DFT results

r2SCAN+rVV10 predicts that melt-quenched amorphous C11H25Si64 (2.160 g/cm3) (remark: a learned potential made the glass; the alloy has partly unmixed) has an electronic dielectric constant ε_el of 13.1 and a static dielectric constant ε_0 of 14.4.
r2SCAN+rVV10 gives melt-quenched amorphous Ta2O5-Al2O3-La2O3 (molar ratio 63:24:13) (remark: a learned potential made the glass) a harmonic specific heat at 500 K of 0.395 J/g·K and a harmonic specific heat at 600 K of 0.410 J/g·K.
r²SCAN gives melt-quenched amorphous Ta2O5-TiO2 (molar ratio 65.3:34.7) (remark: a learned potential made the glass) a static dielectric constant ε_0 of 18.710.
HSE06 gives the Cl interstitial in melt-quenched amorphous O75W25 (remark: this method missed its lab check; a learned potential made the glass; often inside a band) a 1σ site-to-site variation in the vertical trap level above E_V, charge state change 0 to -1 of 0.54 eV.